Calculated properties

Ga5In2P7 (R3m, #160) (uniaxially strained by +1.5% along [1-100]) was studied in GFN1-xTB (tight binding), where its atomic volume equals 23.4 A^3/atom.